Calculated properties

[r2SCAN meta-GGA] Ga4Zn4La3 [Immm]: magnetic moment = 0.00 μB/atom
[r2SCAN meta-GGA] Y4GaN3 [P63/mmc]: magnetic moment = 0.00 μB/atom
[r2SCAN meta-GGA] WVB2 [Amm2]: magnetic moment = 0.00 μB/atom
[r2SCAN meta-GGA] MoHfSi [Pnma]: magnetic moment = 0.00 μB/atom